Calculated properties

Compound; Space group; Case; Method; Result; experiment
trigonal AgLiCdO2; P3m1; -; r2SCAN meta-GGA; density of states within about 0.2 eV of the Fermi energy 0.373 states/eV per atom; -
orthorhombic CaCd2PdPt; Cmcm; constrained to the CaMg2PdPt lattice; DFT (PBEsol); density of states within about 0.2 eV of the Fermi energy 0.358 states/eV per atom; -
cubic V2MoRu; Fm-3m; constrained to the Nb2MoRu lattice; rSCAN; density of states within about 0.2 eV of the Fermi energy 0.587 states/eV per atom; -
L10 MnAl; -; [100] axis strained by +1%, remaining dimensions unchanged; DFT (PBEsol); "density of states within about 0.2 eV of the Fermi energy 0.543 states/eV per atom; Fermi-surface average of v_F 4.583 10⁵ m/s; spin polarization near E_F -39.96 %; highest spin magnetic moment among all atomic sites 2.327 μ_B; strain energy 1.171 meV atom⁻¹; uniaxial stress (tension positive) 2.978 GPa"; unstrained MnAl (τ, P4/mmm): ordered moment 1.94 μB (for Mn)